## orthorhombic Ta₂VN₅ (Cmcm)
r²SCAN results
formation energy: -1.02 eV/atom

## monoclinic YScTe₃ (P2/c)
r2SCAN+rVV10 results
formation energy: -1.55 eV/atom

## orthorhombic NaCa₃Ni₂Co₂N₄ (Cmm2)
GGA-PBEsol results
formation energy: -0.53 eV/atom

## tetragonal spinel CuRh₂O₄
r2SCANh results
formation energy: -0.91 eV/atom

## Sr2GeO4 (P21/c)
r²SCAN results
formation energy: -2.75 eV/atom

## witherite (barium carbonate) (Pnma)
r²SCAN results
formation energy: -2.43 eV/atom
observed: formation enthalpy -2.5264 eV/atom (witherite, 298.15 K)

## orthorhombic Y₂Te₂S (Pnma)
r2SCAN+rVV10 results
formation energy: -1.87 eV/atom

## InIrO (P-3)
r²SCAN results
formation energy: -0.83 eV/atom

## rhombohedral ordered Zr₀.₅Ti₀.₅Mn₂ (R3m)
r²SCAN results
formation energy: -0.12 eV/atom

## epsilon-indium(II) selenide
r2SCAN+rVV10 results
formation energy: -0.65 eV/atom
observed: InSe (phase not stated): formation enthalpy -118 kJ/mol (298.15 K)

## orthorhombic LuAl₃O₆ (Pna2₁)
r²SCAN results
formation energy: -3.43 eV/atom

## monoclinic NiMnTi₂N₄ (Pc)
r²SCAN results
formation energy: -1.04 eV/atom